According to r2SCAN, Ni3RuCo4Si3Ge in Pm has a net magnetization of 0.4 μ_B/atom. At the PBEsol+SOC level, the (10-10) face of Al3 Fe1 La3 Si2 in #189 (6.1-Å-thick slab) shows a net magnetization of 0.2 μ_B/atom. At the PBEsol level, Au2 Cr3 Pt3 in #65 (remark: not the ground state) shows a net magnetization of 1.3 μ_B/atom. According to r2SCAN, the (11-20) surface of Co3Al4 in R3m (5.4 Å film) has a net magnetization of 0.7 μ_B/atom. At the WC level, the (100) face of Ag2 Al1 Co3 in #12 (16.2-Å-thick slab) (remark: doubtful: the cells may differ in a second way, such as a distortion that only some of them made, so their differences needn't come from the stated change) shows a net magnetization of 0.8 μ_B/atom. According to GAM, the (010) face of diiron carbide in #57 (7.3-Å-thick slab) has a net magnetization of 1.4 μ_B/atom. At the HSE06 level, a (0001) slab of Pd1 Rh1 (thickness ≈ 9 Å, indexed as {0001} in the underlying hexagonal cell, Ni substituted for the outermost Pd) shows a net magnetization of 1.1 μ_B/atom. At the r2SCAN+rVV10 level, the (010) face of Al1 Co2 Ni1 Pt2 in #12 (3.7-Å-thick slab) shows a net magnetization of 0.8 μ_B/atom.